{"compound": "BiKSeTe", "space_group": "R3m", "system": "Sb substitutional on Se (Sb_Se), 1 in 7", "method": "PBEsol", "energy of substitution [eV]": 2.15}
{"compound": "Pd3Mn2", "space_group": "I4/mmm", "system": "(101)-oriented surface, 9.0 Å film", "method": "r²SCAN", "remark": "not the ground state", "average nearest-neighbor distance [angstrom]": 2.599, "film thickness t from the outermost nuclear positions [angstrom]": 8.123, "minimum nearest-neighbour distance [angstrom]": 2.549}